Simulation summary

[DFT (r2SCAN)] cubic RbCdF3, (110) surface plane, terminated by half a plane of F, with RbCdF beneath, from the bulk band edges: ionisation energy = 7.5 eV